First-principles data

- sublimation Fe2(C9H20N3)2(hmds)2(s) → Fe2(C9H20N3)2(hmds)2(g) (C9H20N3 has SMILES CCN(CC)C(=[N-])N(CC)CC), molecular solid, P-1, 2 f.u. per primitive cell: rev-vdW-DF2 (remark: this method missed its lab check on differences between like compounds; the crystal's bond lengths may be wrong, to judge by measurements; this functional's sublimation energies depend on the pseudopotentials) static sublimation energy without vibrational contributions 191.8 kJ mol⁻¹, sublimation enthalpy at 298 K from the static energy with a −2RT correction 186.8 kJ mol⁻¹, ΔE (crystal → unrelaxed gas-phase molecules) 199.5 kJ mol⁻¹, energy of the gas-phase optimised molecule relative to the isolated molecule in its crystal conformation -7.7 kJ mol⁻¹
- solid Hf(C15H39N4Si3)(NHtBu) (C15H39N4Si3 has SMILES C[Si](C)(C)[N-]CCN(CC[N-][Si](C)(C)C)CC[N-][Si](C)(C)C), molecular crystal, space group Cc, 2 formula units per primitive cell, hypothetical packing copied from the Zr analogue, an ordered model of a disordered crystal: rev-vdW-DF2 (remark: this method missed its lab check on differences between like compounds; this functional's sublimation energies depend on the pseudopotentials) static sublimation energy without vibrational contributions 140.8 kJ mol⁻¹, sublimation enthalpy ΔH<sub>sub</sub> at 298 K 138.3 kJ mol⁻¹, ΔE (crystal → unrelaxed gas-phase molecules) 148.1 kJ mol⁻¹, energy of the gas-phase optimised molecule relative to the isolated molecule in its crystal conformation -7.3 kJ mol⁻¹
- solid Fe2(acac)3(hfac)2, molecular crystal, P-1, Z = 2 (primitive cell), ordered model of the disordered structure: r2SCAN+rVV10//rev-vdW-DF2 (remark: the same calculation in rev-vdW-DF2 missed its lab check on differences between like compounds) static sublimation energy without vibrational contributions 185.8 kJ mol⁻¹, sublimation enthalpy at 298 K from the static energy with a −2RT correction 180.8 kJ mol⁻¹
- sublimation Al2(C6H14NO)2(Me)4(s) → Al2(C6H14NO)2(Me)4(g) (C6H14NO has SMILES CC(C)N([O-])C(C)C), molecular crystal, space group P-1, Z = 1 in the primitive cell: r2SCAN-D4//rev-vdW-DF2 (remark: the same calculation in rev-vdW-DF2 missed its lab check on differences between like compounds) static sublimation energy without vibrational contributions 113.0 kJ mol⁻¹, sublimation enthalpy ΔH<sub>sub</sub> at 298 K 110.4 kJ mol⁻¹, D4 contribution to ΔE<sub>sub</sub> (static) 78.1 kJ mol⁻¹
- the sublimation 1/2 Co2(C8H17N2)4(s) → CoC16H34N4(g) (C8H17N2 has SMILES CC[N-]C(C)=NC(C)(C)C), molecular crystal, space group P21/c, 4 formula units per primitive cell: PBE0-D4//rev-vdW-DF2 (remark: the same calculation in rev-vdW-DF2 missed its lab check on differences between like compounds) static sublimation energy without vibrational contributions 113.8 kJ mol⁻¹, sublimation enthalpy at 298 K from the static energy with a −2RT correction 108.8 kJ mol⁻¹
- solid In2(C10H22N2O2)(iPr)4 (C10H22N2O2 has SMILES CC(C)(C)N([O-])CCN([O-])C(C)(C)C), molecular crystal, space group P21/c, 4 formula units per primitive cell, hypothetical packing copied from the Ga analogue: rev-vdW-DF2 (remark: this method missed its lab check on differences between like compounds; the real compound may be bridged, and far less volatile; this functional's sublimation energies depend on the pseudopotentials) static sublimation energy without vibrational contributions 143.9 kJ mol⁻¹, sublimation enthalpy at 298 K from the static energy with a −2RT correction 138.9 kJ mol⁻¹, ΔE (crystal → unrelaxed gas-phase molecules) 154.5 kJ mol⁻¹, energy of the gas-phase optimised molecule relative to the isolated molecule in its crystal conformation -10.7 kJ mol⁻¹
- sublimation 1/2 Ga2(C11H23NO3)2(Me)2(s) → GaC12H26NO3(g) (C11H23NO3 has SMILES COCCN(CC(C)(C)[O-])CC(C)(C)[O-]), molecular solid of P-1 symmetry, primitive cell containing 1 formula unit, packing assumed from the corresponding aluminum compound: r2SCAN-D4//rev-vdW-DF2 (remark: the same calculation in rev-vdW-DF2 missed its lab check on differences between like compounds) static sublimation energy without vibrational contributions 160.4 kJ mol⁻¹, sublimation enthalpy ΔH<sub>sub</sub> at 298 K 154.8 kJ mol⁻¹
- solid Al(C9H15N2)2(Me) (C9H15N2 has SMILES CC(C)(C)NCc1ccc[n-]1), molecular crystal, space group P21/c, 8 formula units per primitive cell: PBE0-D4//rev-vdW-DF2 (remark: the same calculation in rev-vdW-DF2 missed its lab check on differences between like compounds) static sublimation energy without vibrational contributions 119.9 kJ mol⁻¹, sublimation enthalpy at 298 K from the static energy with a −2RT correction 114.9 kJ mol⁻¹, D4 contribution to ΔE<sub>sub</sub> (static) 124.9 kJ mol⁻¹
- sublimation Zn4(C4H10NO)4(Me)4(s) → Zn4(C4H10NO)4(Me)4(g) (C4H10NO has SMILES CCN([O-])CC), molecular solid, P21/c, 4 f.u. per primitive cell: r2SCAN-D4//rev-vdW-DF2 (remark: the same calculation in rev-vdW-DF2 missed its lab check on differences between like compounds) static sublimation energy without vibrational contributions 143.0 kJ mol⁻¹, sublimation enthalpy at 298 K from the static energy with a −2RT correction 138.0 kJ mol⁻¹, D4 contribution to ΔE<sub>sub</sub> (static) 99.0 kJ mol⁻¹
- solid Fe(tmeda)(C6H14N3)2 (C6H14N3 has SMILES CC[N-]N=NC(C)(C)C), molecular crystal, space group Pna21, 4 formula units per primitive cell, an ordered model of a disordered crystal: rev-vdW-DF2 (remark: this method missed its lab check on differences between like compounds; this functional's sublimation energies depend on the pseudopotentials) static sublimation energy without vibrational contributions 129.2 kJ mol⁻¹, sublimation enthalpy at 298 K from the static energy with a −2RT correction 124.2 kJ mol⁻¹, ΔE (crystal → unrelaxed gas-phase molecules) 136.4 kJ mol⁻¹, energy of the gas-phase optimised molecule relative to the isolated molecule in its crystal conformation -7.2 kJ mol⁻¹
- solid Ti(C13H21)2H (C13H21 has SMILES Cc1c(C)c(C)[c-](C(C)(C)C)c1C), molecular crystal, P-1, Z = 4 (primitive cell), ordered model of the disordered structure: r2SCAN-D4//rev-vdW-DF2 (remark: the same calculation in rev-vdW-DF2 missed its lab check on differences between like compounds) static sublimation energy without vibrational contributions 118.9 kJ mol⁻¹, sublimation enthalpy at 298 K from the static energy with a −2RT correction 113.9 kJ mol⁻¹, D4 contribution to ΔE<sub>sub</sub> (static) 86.7 kJ mol⁻¹
- sublimation 2 Zn(C4H7)2(s) → Zn2C16H28(g) (C4H7 has SMILES [CH-]=C(C)C), chain structure, space group P21, 16 formula units per primitive cell: r2SCAN+rVV10//rev-vdW-DF2 (remark: the same calculation in rev-vdW-DF2 missed its lab check on differences between like compounds) static sublimation energy without vibrational contributions 177.2 kJ mol⁻¹, sublimation enthalpy at 298 K from the static energy with a −2RT correction 172.2 kJ mol⁻¹
- solid Pd(C11H5F6N2)(hfac) (C11H5F6N2 has SMILES FC(F)(F)c1cc(C(F)(F)F)c(-c2ccccn2)[n-]1), molecular solid, P-1, 8 f.u. per primitive cell: PBE0-D4//rev-vdW-DF2 (remark: the same calculation in rev-vdW-DF2 missed its lab check on differences between like compounds) static sublimation energy without vibrational contributions 132.4 kJ mol⁻¹, sublimation enthalpy at 298 K from the static energy with a −2RT correction 127.5 kJ mol⁻¹, D4 contribution to ΔE<sub>sub</sub> (static) 147.2 kJ mol⁻¹
- sublimation Hf2(thd)2(OiPr)6(s) → Hf2(thd)2(OiPr)6(g), P-1 molecular solid, Z(prim) = 1, ordered approximant of a disordered structure: r2SCAN-D4//rev-vdW-DF2 (remark: the same calculation in rev-vdW-DF2 missed its lab check on differences between like compounds) static sublimation energy without vibrational contributions 167.5 kJ mol⁻¹, sublimation enthalpy ΔH<sub>sub</sub> at 298 K 165.8 kJ mol⁻¹, D4 contribution to ΔE<sub>sub</sub> (static) 125.4 kJ mol⁻¹
- solid Sm(C5H4SiMe3)3 (C5H4SiMe3 has SMILES C[Si](C)(C)c1cc[cH-]c1), orthorhombic molecular crystal in Pbca with 8 formula units in the unit cell: r2SCAN+rVV10//rev-vdW-DF2 (remark: the same calculation in rev-vdW-DF2 missed its lab check on differences between like compounds) static sublimation energy without vibrational contributions 151.9 kJ mol⁻¹, sublimation enthalpy at 298 K from the static energy with a −2RT correction 146.9 kJ mol⁻¹
- solid Cd(C8H18O4)(hfac)2 (C8H18O4 has SMILES COCCOCCOCCOC), molecular crystal, space group Pna21, 4 formula units per primitive cell: r2SCAN+rVV10//rev-vdW-DF2 (remark: the same calculation in rev-vdW-DF2 missed its lab check on differences between like compounds) static sublimation energy without vibrational contributions 156.5 kJ mol⁻¹, sublimation enthalpy ΔH<sub>sub</sub> at 298 K 150.8 kJ mol⁻¹
- sublimation Dy2(C7H11O4)6(s) → Dy2(C7H11O4)6(g) (C7H11O4 has SMILES CCOC(=O)C=C([O-])OCC), molecular solid, P-1, 2 f.u. per primitive cell: r2SCAN+rVV10//rev-vdW-DF2 (remark: the same calculation in rev-vdW-DF2 missed its lab check on differences between like compounds; a free molecule wasn't fully relaxed) static sublimation energy without vibrational contributions 265.2 kJ mol⁻¹, sublimation enthalpy at 298 K from the static energy with a −2RT correction 260.2 kJ mol⁻¹
- solid C10H20ClN2Sb (SMILES CC(C)(C)[N]1C=C[N](C(C)(C)C)[Sb]1[Cl]), orthorhombic molecular crystal in Pbca with 8 formula units in the unit cell: PBE0-D4//rev-vdW-DF2 (remark: the same calculation in rev-vdW-DF2 missed its lab check on differences between like compounds; the crystal's bond lengths may be wrong, to judge by measurements; the molecule's bonding changes as it leaves the crystal) static sublimation energy without vibrational contributions 102.0 kJ mol⁻¹, sublimation enthalpy ΔH<sub>sub</sub> at 298 K 96.5 kJ mol⁻¹, D4 contribution to ΔE<sub>sub</sub> (static) 101.3 kJ mol⁻¹
- solid Co(C8H15N2O)2 (C8H15N2O has SMILES CC([O-])=C(C)N=NC(C)(C)C), molecular crystal, space group P21212, 6 formula units per primitive cell: rev-vdW-DF2 (remark: this method missed its lab check on differences between like compounds; this functional's sublimation energies depend on the pseudopotentials) static sublimation energy without vibrational contributions 130.5 kJ mol⁻¹, sublimation enthalpy at 298 K from the static energy with a −2RT correction 125.5 kJ mol⁻¹, ΔE (crystal → unrelaxed gas-phase molecules) 140.3 kJ mol⁻¹, energy of the gas-phase optimised molecule relative to the isolated molecule in its crystal conformation -9.8 kJ mol⁻¹
- Se<sub>2</sub>Cl<sub>2</sub>(cr), molecular solid, P21/c, 4 f.u. per primitive cell: r2SCAN-D4//rev-vdW-DF2 (remark: the same calculation in rev-vdW-DF2 missed its lab check on differences between like compounds; the crystal's bond lengths may be wrong, to judge by measurements) static sublimation energy without vibrational contributions 62.6 kJ mol⁻¹, sublimation enthalpy ΔH<sub>sub</sub> at 298 K 57.8 kJ mol⁻¹, D4 contribution to ΔE<sub>sub</sub> (static) 32.3 kJ mol⁻¹
- sublimation 1/4 Zn4(C7H14NO2)4(Me)4(s) → ZnC8H17NO2(g) (C7H14NO2 has SMILES CC(C)N(C(=O)[O-])C(C)C), molecular crystal structure, sp. gr. P41, primitive cell containing 4 f.u.: r2SCAN-D4//rev-vdW-DF2 (remark: the same calculation in rev-vdW-DF2 missed its lab check on differences between like compounds) static sublimation energy without vibrational contributions 137.6 kJ mol⁻¹, sublimation enthalpy at 298 K from the static energy with a −2RT correction 132.6 kJ mol⁻¹
- solid La(C2H12B2N)3(thf) (C2H12B2N has SMILES [BH3-][N+]([BH3-])(C)C), molecular crystal, space group Pca21, 8 formula units per primitive cell, hypothetical packing copied from the Nd analogue, an ordered model of a disordered crystal: r2SCAN-D4//rev-vdW-DF2 (remark: the same calculation in rev-vdW-DF2 missed its lab check on differences between like compounds) static sublimation energy without vibrational contributions 117.7 kJ mol⁻¹, sublimation enthalpy at 298 K from the static energy with a −2RT correction 112.8 kJ mol⁻¹, D4 contribution to ΔE<sub>sub</sub> (static) 80.9 kJ mol⁻¹
- solid Ta(C2H6NO)(NMe2)4 (C2H6NO has SMILES CN(C)[O-]), molecular crystal, space group Pca21, 8 formula units per primitive cell: PBE0-D4//rev-vdW-DF2 (remark: the same calculation in rev-vdW-DF2 missed its lab check on differences between like compounds) static sublimation energy without vibrational contributions 83.5 kJ mol⁻¹, sublimation enthalpy at 298 K from the static energy with a −2RT correction 78.6 kJ mol⁻¹, D4 contribution to ΔE<sub>sub</sub> (static) 91.7 kJ mol⁻¹
- the sublimation Al2(C6H15OSi)4H2(s) → Al2(C6H15OSi)4H2(g) (C6H15OSi has SMILES CC(C)(C)[Si](C)(C)[O-]), molecular crystal, space group Pbcn, 4 formula units per primitive cell: PBE0-D4//rev-vdW-DF2 (remark: the same calculation in rev-vdW-DF2 missed its lab check on differences between like compounds) static sublimation energy without vibrational contributions 132.7 kJ mol⁻¹, sublimation enthalpy at 298 K from the static energy with a −2RT correction 127.7 kJ mol⁻¹, D4 contribution to ΔE<sub>sub</sub> (static) 154.7 kJ mol⁻¹
- solid Ru(C10H16)(cod) (C10H16 has SMILES C=C[CH-]CCC(C)=C([CH2-])C), molecular crystal, space group Pbca, 8 formula units per primitive cell: r2SCAN-D4//rev-vdW-DF2 (remark: the same calculation in rev-vdW-DF2 missed its lab check on differences between like compounds) static sublimation energy without vibrational contributions 104.8 kJ mol⁻¹, sublimation enthalpy at 298 K from the static energy with a −2RT correction 99.8 kJ mol⁻¹, D4 contribution to ΔE<sub>sub</sub> (static) 73.8 kJ mol⁻¹
- solid Al3Dy(Me)12, molecular crystal, space group P21/c, 8 formula units per primitive cell: PBE0-D4//rev-vdW-DF2 (remark: the same calculation in rev-vdW-DF2 missed its lab check on differences between like compounds) static sublimation energy without vibrational contributions 106.4 kJ mol⁻¹, sublimation enthalpy at 298 K from the static energy with a −2RT correction 101.4 kJ mol⁻¹, D4 contribution to ΔE<sub>sub</sub> (static) 116.5 kJ mol⁻¹
- process 1/2 Mn2(C8H20O4Sb)4 (solid) → MnC16H40O8Sb2 (gas), 1 formula unit per primitive cell of the P-1 molecular crystal: PBE0-D4//rev-vdW-DF2 (remark: the same calculation in rev-vdW-DF2 missed its lab check on differences between like compounds) static sublimation energy without vibrational contributions 194.7 kJ mol⁻¹, sublimation enthalpy at 298 K from the static energy with a −2RT correction 189.7 kJ mol⁻¹
- solid C12H37B2N5Si2 (SMILES CN(C)B(N[Si](C)(C)C)N(B(N(C)C)N(C)C)[Si](C)(C)C), molecular solid, P21/c, 4 f.u. per primitive cell: rev-vdW-DF2 (remark: this method missed its lab check on differences between like compounds; this functional's sublimation energies depend on the pseudopotentials) static sublimation energy without vibrational contributions 119.6 kJ mol⁻¹, sublimation enthalpy ΔH<sub>sub</sub> at 298 K 115.7 kJ mol⁻¹, ΔE (crystal → unrelaxed gas-phase molecules) 124.8 kJ mol⁻¹, energy of the gas-phase optimised molecule relative to the isolated molecule in its crystal conformation -5.2 kJ mol⁻¹
- sublimation Ag4(C10H17N2)4(s) → Ag4(C10H17N2)4(g) (C10H17N2 has SMILES CC1(C)CC2CC(C)(C)[N-]C2=N1), molecular crystal, space group Fddd, 2 formula units per primitive cell, an ordered model of a disordered crystal: r2SCAN-D4//rev-vdW-DF2 (remark: the same calculation in rev-vdW-DF2 missed its lab check on differences between like compounds) static sublimation energy without vibrational contributions 199.3 kJ mol⁻¹, sublimation enthalpy ΔH<sub>sub</sub> at 298 K 194.9 kJ mol⁻¹, D4 contribution to ΔE<sub>sub</sub> (static) 158.8 kJ mol⁻¹
- sublimation Cu4(C6H6F9O3P)4(O2CCF3)4(s) → Cu4(C6H6F9O3P)4(O2CCF3)4(g) (C6H6F9O3P has SMILES FC(F)(F)COP(OCC(F)(F)F)OCC(F)(F)F), molecular crystal, C2/c, Z = 2 (primitive cell), ordered model of the disordered structure: rev-vdW-DF2 (remark: this method missed its lab check on differences between like compounds; this functional's sublimation energies depend on the pseudopotentials) static sublimation energy without vibrational contributions 214.5 kJ mol⁻¹, sublimation enthalpy at 298 K from the static energy with a −2RT correction 209.6 kJ mol⁻¹, ΔE (crystal → unrelaxed gas-phase molecules) 250.9 kJ mol⁻¹, energy of the gas-phase optimised molecule relative to the isolated molecule in its crystal conformation -36.4 kJ mol⁻¹
- solid B3S3Br3 (SMILES BrB1SB(Br)SB(Br)S1), molecular solid, P21/c, 4 f.u. per primitive cell: PBE0-D4//rev-vdW-DF2 (remark: the same calculation in rev-vdW-DF2 missed its lab check on differences between like compounds) static sublimation energy without vibrational contributions 102.4 kJ mol⁻¹, sublimation enthalpy ΔH<sub>sub</sub> at 298 K 97.8 kJ mol⁻¹, D4 contribution to ΔE<sub>sub</sub> (static) 117.5 kJ mol⁻¹
- solid Hf(C5H15N2Si)3Cl (C5H15N2Si has SMILES CN(C)[N-][Si](C)(C)C), molecular solid in P21/c, primitive cell of 4 formula units, assumed to pack like the corresponding zirconium compound: PBE0-D4//rev-vdW-DF2 (remark: the same calculation in rev-vdW-DF2 missed its lab check on differences between like compounds) static sublimation energy without vibrational contributions 120.6 kJ mol⁻¹, sublimation enthalpy at 298 K from the static energy with a −2RT correction 115.7 kJ mol⁻¹, D4 contribution to ΔE<sub>sub</sub> (static) 123.0 kJ mol⁻¹